When monoclinic CuBiCl$_4$ (space group C2/m) is calculated with PET-OMAD-S+D3(BJ) (machine-learned potential), the ΔH$_f$ is -0.77 eV/atom.
When orthorhombic Pb$_2$InNbO$_6$ (space group Amm2) is calculated with DFT-PBE, the length of lattice vector a is 8.151 angstrom, the b lattice parameter is 6.019 angstrom, the unit-cell parameter c is 6.165 angstrom, the theoretical density is 7.885 g/cc, the ⟨d$_{NN}$⟩ is 2.049 angstrom and the minimum distance from O to its nearest neighbors is 1.848 angstrom.
When GaVO4 (space group Pmc21) (-3% biaxial strain in the (001) plane) is calculated with DFT-PBE, the volume is 11.1 Å³/atom.
When a 2D slab of GeSb$_2$Se$_2$Te$_2$ (+1.5% uniaxial strain along a shortest lattice vector) is calculated with DFT-HSE06 (remark: doubtful: the step to a band edge, which was taken from another method's bands, may not hold here), the VBM depth below vacuum is 5.84 eV.